1. BiS2 [P21], (001) surface, ending in Bi over S, from the bulk band edges: HSE06 hybrid DFT ionization potential 5.3 eV
2. ZrHfS4 [C2/m, no. 12]: HSE06 hybrid DFT computed E_g (monolayer) 2.02 eV
3. NbMgF6 [C2/m, no. 12], (11-1) surface, terminated by half a layer of F over F, from the bulk band edges: HSE06 hybrid DFT ionization potential 6.4 eV
4. AlAs [F-43m, no. 216], Al-vacancy-assisted migration of Al-site Hf, zinc-blende, q = -2: r2SCAN meta-GGA E_m (3D) 1.83 eV, maximum E_saddle among steps that move the dopant 0.53 eV
5. Sr4Se3S [R-3m], interstitial H, in the growth that favours it most: r²SCAN+rVV10 with HSE06 band edges formation energy (E_F = E_g/2) 1.80 eV
6. As2Se3 [P-1], N on Se's site, site 2i at 0.32 0.78 0.89, in the growth that favours it most: r²SCAN+rVV10 with HSE06 band edges (remark: further charges may be stable) formation energy E_f of the defect with charge +1 for a Fermi level at the top of the valence band 3.25 eV, formation energy E_f of the defect with charge 0 for a Fermi level at the top of the valence band 3.03 eV, formation energy E_f of the defect with charge -1 for a Fermi level at the top of the valence band 3.38 eV
7. Al2C3N6 [R-3c, no. 167], (11-20) surface, terminated by CN4 over 2 C, from the bulk band edges: r2SCAN meta-GGA electron affinity χ 4.3 eV
8. NdP [Fm-3m], (111) surface, ending in half a plane of P over Nd: r2SCAN meta-GGA surface energy per unit area 1.8 J m-2
9. CuAu-ordered GaInP2 [P-4m2, no. 115], Ga self-interstitial (Ga_i), growth conditions most conducive to defect formation: r²SCAN with HSE06 band edges (remark: further charges may be stable) formation energy E_f of the defect with charge +3 for a Fermi level at the top of the valence band 1.18 eV, formation energy E_f of the defect with charge +2 for a Fermi level at the top of the valence band 1.50 eV, formation energy E_f of the defect with charge +1 for a Fermi level at the top of the valence band 2.07 eV, formation energy E_f of the defect with charge 0 for a Fermi level at the top of the valence band 3.81 eV
10. TiIn2O3 [Pnma, no. 62], (100) surface, terminated by O over O and In, from the bulk band edges: HSE06 hybrid DFT electron affinity χ 3.4 eV
11. NiSr2TeO6 [Fm-3m, no. 225], (100) surface, terminated by half a layer of Sr2O2 over NiTeO4, Sr2O2 and NiTeO4: r²SCAN+U Ni magnetic moment (topmost sites, within atomic spheres) 1.64 Bohr magnetons
12. α″-Fe8N, (001) surface, terminated by half a layer of Fe over Fe: r2SCAN meta-GGA Fe magnetic moment (topmost sites, within atomic spheres) 3.16 Bohr magnetons
13. Mg0.938Ni0.062S [Fm-3m, no. 225], substitutionally disordered alloy: HSE06 hybrid DFT computed E_gap 3.1 eV
14. SnBiBS4 [P21, no. 4], Si at the B position (SiB): HSE06 hybrid DFT (+/0) donor level above the valence band 1.25 eV, (+/0) donor level below the conduction band 0.80 eV, (0/−) acceptor level above the valence band 1.59 eV, (0/−) acceptor level below the conduction band 0.46 eV
15. Sr3Si4P6 [P21/m, no. 11]: r2SCAN meta-GGA NN Si–P separation 2.23 Å, NN Sr–P separation 3.01 Å
16. CoPt4 [I4/mmm], (101) surface, ending in half a plane of Co over Pt: r2SCAN meta-GGA work function Φ 5.1 eV
17. Si2(CN2)N2 [Aea2], interstitial N, in equilibrium with the phases into which the crystal would decompose: r²SCAN with HSE06 band edges formation energy E_f of the defect with charge +1 for a Fermi level at the top of the valence band 2.75 eV, formation energy E_f of the defect with charge 0 for a Fermi level at the top of the valence band 4.33 eV, formation energy E_f of the defect with charge -1 for a Fermi level at the top of the valence band 6.64 eV, formation energy E_f of the defect with charge -2 for a Fermi level at the top of the valence band 10.07 eV, formation energy E_f of the defect with charge -3 for a Fermi level at the top of the valence band 14.77 eV
18. hexagonal GaN, vacancy–Mg complex (VN–MgGa): HSE06 hybrid DFT pair binding energy for p-type limit, E_F = E_v (isolated defects minus complex) 1.45 eV, pair binding energy for E_F = E_v + E_g/2 (isolated defects minus complex) 0.85 eV, pair binding energy for n-type limit, E_F = E_c (isolated defects minus complex) 0.74 eV, pair binding energy for neutral pair from neutral constituents (isolated defects minus complex) 3.81 eV
19. Co4YB [P6/mmm, no. 191], (10-10) surface, terminated by Y2Co2 over CoB: r2SCAN meta-GGA work function Φ 3.7 eV
20. alpha-SrCN2, Li interstitial (Li_i): r²SCAN with HSE06 band edges no. of unpaired e⁻ (charge +1) 0.00, no. of unpaired e⁻ (charge 0) 1
21. InPt4Ce [F-43m, no. 216], (110) surface, terminated by 2 Pt over CePt2In: r2SCAN meta-GGA work function Φ 4.3 eV
22. SnRhCuS4 [Imma, no. 74], (011) surface, terminated by Cu over 4 S: r2SCAN meta-GGA work function Φ 6.3 eV
23. Bi3LaTe6 [P21/m, no. 11], Bi self-interstitial (Bi_i), growth conditions most conducive to defect formation: r²SCAN+rVV10 with HSE06 band edges formation energy E_f of the defect with charge +3 for a Fermi level at the top of the valence band -0.33 eV, formation energy E_f of the defect with charge +1 for a Fermi level at the top of the valence band 0.56 eV
24. SnCdCu2SeS3 [Cm, no. 8], (20-1) surface, terminated by Cu2SeS over CdSnS2, from the bulk band edges: r2SCAN meta-GGA electron affinity χ 5.4 eV
25. Ru3Hf2Sb2 [R3m, no. 160], (01-12) surface, terminated by 2 Sb over 2 Ru, from the bulk band edges: r2SCAN meta-GGA electron affinity χ 3.8 eV
26. IrF4 [P21/c, no. 14]: r²SCAN+rVV10 V/N 12 Å³/atom
27. Cu2MoS4 [P-42m], Mg on Cu's site: HSE06 hybrid DFT (remark: further charges may be stable) (+/0) donor level above the valence band 1.04 eV, (+/0) donor level below the conduction band 0.79 eV
28. AlHf2Si2 [Immm, no. 71], (011) surface, terminated by half a layer of Al over HfSi: r2SCAN meta-GGA surface energy per unit area 1.5 J m-2
29. half-Heusler SnPtTi, (100) surface, terminated by Pt over TiSn, from the bulk band edges: HSE06 hybrid DFT ionization potential 5.0 eV
30. Hf3O3N2 [Cm, no. 8], N self-interstitial (N_i): r²SCAN with HSE06 band edges (remark: further charges may be stable) no. of unpaired e⁻ (charge +5) 0.00, no. of unpaired e⁻ (charge +3) 0.00, no. of unpaired e⁻ (charge +1) 0.00, no. of unpaired e⁻ (charge 0) 1, no. of unpaired e⁻ (charge -3) 0.00
31. BeZnSi2N4 [I-4, no. 82], (110) surface, terminated by ZnSiN2 over N, from the bulk band edges: HSE06 hybrid DFT electron affinity χ 1.9 eV
32. Dy2OS2 [P21/c, no. 14], vanadium at the Dy position, reduced coordinates (0.08, 0.14, 0.32), position 4e: r²SCAN with HSE06 band edges ZPL for capture of a valence-band hole (initial charge state -1) 2.11 eV, relaxation energy for hole capture in charge state -1 0.81 eV, mean phonon energy ħω for hole capture at q = -1 40 meV, Huang–Rhys factor (lower bound) for hole capture in the -1 charge state 20.1, classical NMP hole-capture barrier (initial charge state -1) 0.52 eV, emission peak energy for radiative hole capture in charge state -1 1.30 eV